Calculated properties

We ran HSE on Mo at an interstitial site in monoclinic HfO₂ (P2₁/c, monoclinic) (charge -1, spin 1/2, about C1 symmetry, nucleus: O with 3 Hf at 2.12 to 2.17 Å and 1 Mo at 2.14 Å, 2.14 Å from the atom with the most spin) and found that its oxygen-17 hyperfine interaction tensor eigenvalue closest to zero is 3.29 MHz, its ¹⁷O principal hyperfine coupling constant (middle by magnitude) is 5.21 MHz, its largest-magnitude principal value of the ¹⁷O hyperfine tensor is -10.9 MHz and its A_iso^core(¹⁷O) is 2.98 MHz.